First-principles data

| Formula | Symmetry | System | Method | Result |
|---|---|---|---|---|
| GaAl2N2P | Cm | +2.4% isotropic strain within the (100) plane | DFT-r2SCAN | longest Ga bond length in the first coordination shell 2.063 angstrom; out-of-plane strain ε⊥ for the (100) orientation -1.149 % |
| Ga2AlBP4 | Amm2 | -4.5% axial strain in the [010] direction | DFT-r2SCAN | longest Ga bond length in the first coordination shell 2.367 angstrom; ⟨ε⊥⟩ 1.041 % |
| Sc2GaAlN4 | C2/m | under an applied pressure of 4 GPa | DFT-r2SCAN | longest Ga bond length in the first coordination shell 2.132 angstrom; volumetric strain -1.671 % |
| Al3GaC2O2 | Fmm2 | +0.8% axial strain in the [010] direction | DFT-r2SCAN | longest Ga bond length in the first coordination shell 1.905 angstrom; ⟨ε⊥⟩ -0.232 % |